Formula & Space group & System & Theory & Remark & Result \\
\hline
A15 Mo3Al & Pm-3n & r2SCAN structure & PBEsol + Boltzmann transport with a constant relaxation time & the same calculation in r2SCAN missed its lab check on Hall coefficients for a constant mean free path; the mean Hall coefficient's sign depends on the scattering that is assumed & ordinary weak-field Hall coefficient at 295 K (negative if electron-like) 0.214 ×10⁻¹⁰ m³/C \\
step from cyclo[C(C(CH3)2)CHCHC(CH3)CHCH]* and O* (initial state) to cyclo[C(C(CH2)(CH3))CHCHC(CH3)CHCH]* and OH* (final state) on the Ru(10-11) facet & - & - & RPBE//rev-vdW-DF2 & not checked against measurements & reaction energy (each species adsorbed separately) 0.11 eV \\
C in an interstitial position at the (101) twin GB of C54 TiSi2 & - & one solute atom per 0.80 nm², with a the shortest axis and c the longest & RPBE & not checked against measurements & Rice-Wang change in the work of separation per solute atom (negative if embrittling) (solute at its most stable site on either fracture surface) -1.22 eV \\
H2(ads) → 2 H(ads) on mixed-terminated (Al/Rh) RhAl(110) & - & - & harmonic transition-state theory on r2SCAN+rVV10//rev-vdW-DF2 & the same calculation in rev-vdW-DF2 missed its lab check on barriers; it probably has a faster way to split & log10 of the backward rate constant in s⁻¹ (300 °C, per site at unit coverages) 8.8; log10 of the reaction probability per collision from the gas (300 °C) 0.0 \\
amorphous SiO2 with 4.1 OH per nm² & - & reaction O-H* + Hf(NEtMe)4 → O-Hf(NEtMe)3* + HNEtMe (Hf(NEtMe)4 = tetrakis(ethylmethylamido)hafnium) at a full inhibitor layer of acetic acid (bound by AcOH + OH* → C2H3O2* + H2O; 3.4 per nm²), 1.45 nm² cell & rev-vdW-DF2//r2SCAN+rVV10 & not checked against measurements; from a constrained structure, not a true saddle; one patch of a glass that a learned potential made; the slab has a lower form & transition-state energy (relative to the separated reactants) -0.29 eV; activation barrier (from the adsorbed state) 0.57 eV \\
wurtzite ZnO & P63mc & Ru on Zn's site, charge +3, spin 1/2, about Cs symmetry, nucleus: O with 1 Ru at 1.77 Å and 2 Zn at 2.17 Å, 1.77 Å from the atom with the most spin & r2SCAN on HSE06 geometries & the sign means little, as η is near 1 & quadrupole coupling eQVzz/h of ¹⁷O -4.06 MHz \\
InGaZnO4 in the amorphous state & - & Zn atom (neighbours O at 2.02 and 2.09 Å; H at 1.63 and 1.70 Å; nearest metal Ga at 3.08 Å; 1.54 Å from the defect) at an O vacancy holding two H (charge 0; as two H on metals; the missing O was bonded to 1 Ga and 2 Zn; nearest metals Zn at 1.5 Å, Zn at 2.7 Å, Zn at 2.8 Å, Zn at 3.5 Å and Ga at 3.5 Å) & LAK ΔSCF on r2SCAN geometries & not checked against measurements; a learned potential made the glass; the structure isn't a minimum in HSE06; includes a lasting rearrangement of the glass & core-level Zn 2p binding-energy shift (relative to its element's mean in the defect-free film) 0.45 eV \\
Ge (Fd-3m) with Sn on 0.781% of the Ge sites (3.4×10²⁰ cm⁻³) & - & periodic array of neutral dopants, at the undoped r2SCAN lattice, no spin-orbit coupling, conduction band edge taken at L & TASK on r2SCAN geometries & not checked against measurements & shift on doping of the lowest level into which the conduction band edge splits -0.002 eV; spectral weight of the lowest level into which the conduction band edge splits 75 %; shift on doping of the second-lowest level into which the conduction band edge splits 0.048 eV; spectral weight of the second-lowest level into which the conduction band edge splits 22 % \\